Calculated properties

isolated manganese adatom on the (110) surface of copper subjected to 3% tensile biaxial strain / r2SCAN+rVV10 (remark: this method missed its lab check on metal adatoms; one such structure, met by chance) / adsorption energy from the free atom, once it has entered or rearranged the surface -3.383 eV
single zirconium adatom at the B-type step edge, with its triangular microfacet, on gold (111) / r2SCAN+rVV10 (remark: this method missed its lab check on metal adatoms; one such structure, met by chance) / adsorption energy from the free atom, once it has entered or rearranged the surface -7.714 eV